Simulation summary

* Ir$_{2}$CrW (I4/mmm): r2SCAN W 5d projected DOS at the Fermi level (states/eV per W atom) 0.59, Cr 3d projected DOS at the Fermi level (states/eV per Cr atom) 0.85, Ir 5d projected DOS at the Fermi level (states/eV per Ir atom) 0.37
* CuGa4Al (I4/mcm): r2SCAN Cu 3d projected DOS at the Fermi level (states/eV per Cu atom) 0.11, Ga 4s projected DOS at the Fermi level (states/eV per Ga atom) 0.11, Ga 4p projected DOS at the Fermi level (states/eV per Ga atom) 0.21, Al 3p projected DOS at the Fermi level (states/eV per Al atom) 0.24